Q: What does r2SCAN + T-matrix give for W on Si's site in 3C-SiC (space group F-43m) (charge +2) (remark: not checked against measurements; the defect's scattering is probably a little low; a weak resonance can come from the cell's size)?
A: The ν_res for phonon scattering is 4.1 THz.

Q: What does HSE06 (partly with r2SCAN force constants) + T-matrix give for Ga replacing Al (GaAl) in w-aluminum nitride (charge-neutral) (remark: not checked against measurements)?
A: The ν_res for phonon scattering is 5.5 THz.

Task: estimate the r2SCAN + T-matrix result for an interstitial Mg atom (Mg_i) in c-boron nitride (defect charge of +2) (remark: not checked against measurements; the defect's scattering is probably a little low; a weak resonance can come from the cell's size).
Answer: ν_res for phonon scattering 8.6 THz

Task: estimate the r2SCAN + T-matrix result for Ga replacing Al (GaAl) in cubic aluminum phosphide (charge-neutral) (remark: not checked against measurements).
Answer: ν_res for phonon scattering 3.1 THz

Task: estimate the PBEsol (partly with r2SCAN force constants) + T-matrix result for Ti replacing B (TiB) in cubic boron arsenide (neutral charge state, 1 unpaired electron, off-site Ti, resembling a vacancy–interstitial pair) (remark: not checked against measurements; leaves out scattering by the defect's spin or reorientation; rough, as its electronic state depends on the k-points; sensitive to a small gap between the defect's levels).
Answer: ν_res for phonon scattering 2.3 THz

Q: What does HSE06 (partly with r2SCAN force constants) + T-matrix give for Au replacing Mg (AuMg) in rock-salt magnesium oxide (defect charge of -1) (remark: not checked against measurements; the defect's scattering is probably a little low; a weak resonance can come from the cell's size)?
A: The ν_res for phonon scattering is 1.8 THz.

Q: What does HSE06 (partly with r2SCAN force constants) + T-matrix give for Ag on a lattice site (AgSi) in diamond cubic silicon (space group Fd-3m, cubic) (defect charge of +1) (remark: not checked against measurements; rough, as its electronic state depends on the k-points; rough, as an atom is too loosely held to be harmonic; the force constants are rough)?
A: The ν_res for phonon scattering is 1.3 THz.

Q: What does HSE06 (partly with r2SCAN force constants) + T-matrix give for In replacing Si (InSi) in beta-silicon nitride (space group P63/m, hexagonal) (defect charge of -1) (remark: not checked against measurements; the defect's scattering is probably a little low; a weak resonance can come from the cell's size; this method makes the pure crystal's conductivity far too high)?
A: The ν_res for phonon scattering is 3.7 THz.

Q: What does r2SCAN + T-matrix give for P on Be's site in wurtzite BeO (space group P63mc) (charge +3) (remark: not checked against measurements; the defect's scattering is probably a little low; a weak resonance can come from the cell's size)?
A: The ν_res for phonon scattering is 7.3 THz.

Q: What does HSE06 (partly with r2SCAN force constants) + T-matrix give for Al on a lattice site (AlC) in cubic diamond (carbon) (defect charge of -1) (remark: not checked against measurements)?
A: The ν_res for phonon scattering is 12 THz.

Q: What does HSE06 (partly with r2SCAN force constants) + T-matrix give for Y replacing Ga (YGa) in monoclinic gallium oxide (Ga_oct site, q = 0) (remark: not checked against measurements)?
A: The ν_res for phonon scattering is 2.5 THz.

Q: What does HSE06 (partly with r2SCAN force constants) + T-matrix give for B on In's site in zinc-blende InP (space group F-43m) (neutral) (remark: not checked against measurements)?
A: The ν_res for phonon scattering is 3.3 THz.

Task: estimate the HSE06 (partly with r2SCAN force constants) + T-matrix result for W replacing Al (WAl) in zinc-blende aluminum arsenide (space group F-43m, cubic) (+1 charge state with 2 unpaired e⁻) (remark: not checked against measurements; the defect's scattering is probably a little low; a weak resonance can come from the cell's size; leaves out scattering by the defect's spin or reorientation).
Answer: ν_res for phonon scattering 1.9 THz

Q: What does r2SCAN + T-matrix give for the nitrogen monovacancy (V_N) in hexagonal gallium nitride (defect charge of +1) (remark: not checked against measurements; the defect's scattering is probably a little low; a weak resonance can come from the cell's size; a lower structure may have been missed; this charge state may not be the stable one)?
A: The ν_res for phonon scattering is 2.5 THz.

Q: What does HSE06 (partly with r2SCAN force constants) + T-matrix give for Fe on Al's site in α-Al2O3 (space group R-3c) (neutral, 5 unpaired electrons) (remark: not checked against measurements; leaves out scattering by the defect's spin or reorientation)?
A: The ν_res for phonon scattering is 6.1 THz.

Q: What does r2SCAN + T-matrix give for P replacing As (PAs) in zinc-blende gallium arsenide (space group F-43m, cubic) (charge-neutral) (remark: not checked against measurements)?
A: The ν_res for phonon scattering is 3.5 THz.